First-principles data

## a-InGaZnO4 model prepared by cooling at 270 K/ps, O atom (bonded to 1 Ga and 2 Zn; to 1 Ga and 3 Zn without the defect; 3.06 Å from the defect) at interstitial H (charge -1; as H on metal; nearest metals Zn at 1.6 Å, In at 2.1 Å, Ga at 2.3 Å, Ga at 2.9 Å and Ga at 3.0 Å)
LAK on r²SCAN geometries results
remark: such values missed their lab check; a learned potential made the glass; usually not the lowest form at this charge
NQCC C_Q for ¹⁷O: 4.99 MHz